Calculated properties

IGZO [R3m], Au-for-In substitution, charge-neutral defect, ordered configuration, averaged over crystal directions
functional: HSE06 (partly with r2SCAN force constants) + T-matrix and Boltzmann transport
remark: the same calculation in r2SCAN missed its lab check; the real, disordered material conducts heat much less well
defect concentration at which κ_latt(300 K) is 10% below its defect-free value: 6.2e+19 per cm³

zinc telluride, C-for-Te substitution, -2 charge state, excluding phonon scattering by free carriers
functional: r2SCAN + T-matrix and Boltzmann transport
remark: this method missed its lab check on dopants that give free carriers; the defect's scattering is probably a little low
defect concentration at which κ_latt(300 K) is 10% below its defect-free value: 1.6e+19 per cm³
defect concentration at which κ_latt(300 K) is 50% below its defect-free value: 2.3e+20 per cm³